formula  case  functional  remark  relative change in ideal tensile strength versus bulk loaded along the same direction in the primitive cell [%]
Σ43 (335)[1-10] symmetric tilt grain boundary in fcc Cu  normal tension at 0 K with lateral dimensions held fixed, 44-site periodic bicrystal 2.5 Å wide at its narrowest, boundaries 12 Å apart  RPBE  not checked against measurements; the cell's two boundaries interact  -23.8